DFT results

- α-cristobalite SiO$_{2}$(101) slab bearing 4.9 single silanols (≡Si-OH) per square nanometer of surface, band of the Si-O stretch of OH bonded to Si (mixed with the motion of the slab's own bonds; one mode per cell) at the reacting site before the step O-HfCl3* + H2 → O-HfHCl2* + HCl (earlier: HfCl4 binds at O-H and loses Cl as HCl), 1.6 nm² cell: rev-vdW-DF2 (remark: not checked against measurements) per-cell infrared absorption intensity for light polarized normal to the surface 14 km/mol